First-principles data

compound & space group & method & r2SCAN band gap without spin-orbit coupling [eV] \\
\hline
MgP & P42/mnm & r2SCAN & 0.90 \\
SrGa4O7 & C2/c & r2SCAN & 3.21 \\
C24H38Br2NiO2P2 & P-1 & r2SCAN & 1.95 \\
CaSiO3 & C2/m & r2SCAN & 5.63 \\
Rb2CaCuCl5 & Cmc21 & r2SCAN & 2.74 \\
LiInSeS & I212121 & r2SCAN & 2.40 \\
CsGaF4 & P4/mmm & r2SCAN & 6.43 \\
TlBi2ScO6 & R3 & r2SCAN & 2.78 \\
Cs2La2CeSe6 & C2/m & r2SCAN & 1.20 \\
Rb2TlCaBr5 & P4/mmm & r2SCAN & 3.69 \\
LiCu3HfS4 & P-43m & r2SCAN & 2.24 \\
Mg2AuInSe4 & I-42m & r2SCAN & 1.12 \\
chalcopyrite CaGeN2 & - & r2SCAN & 3.35 \\
RbAg2F7 & C2/c & r2SCAN & 1.41 \\
KCaAlH6 & P312 & r2SCAN & 2.87 \\
Te2Se & Pnnm & r2SCAN & 0.34 \\
Ag8SiTe6 & Pmn21 & r2SCAN & 0.82 \\
Tl2HfI5Br & I4mm & r2SCAN & 2.08 \\
HfV2O7 & Pa-3 & r2SCAN & 3.05 \\
C10H8Cl2N2O2 & Cc & r2SCAN & 3.33 \\
TlIBr4 & C2/c & r2SCAN & 1.20 \\
Na5CuO2(CO3) & Pmm2 & r2SCAN & 1.87 \\
Cu2HgI2Cl2 & P2 & r2SCAN & 0.52 \\
KGa3Cl8 & C2/m & r2SCAN & 4.35 \\